Calculated properties

Q: What does r2SCAN+rVV10 give for CoCp2 adsorbed on bare Mo(110) (coverage 0.89 per nm², intact) (remark: partly dissociated, with a bond stretched by over 18%)?
A: The shortest adsorbate–surface Co–Mo distance is 2.53 Å, the shortest adsorbate–surface C–Mo distance is 2.22 Å, the shortest adsorbate–surface H–Mo distance is 1.95 Å, the maximum change in Co–C bond length upon adsorption is 1.501 Å, the maximum change in C–H bond length upon adsorption is 0.115 Å and the maximum change in C–C bond length upon adsorption is 0.105 Å.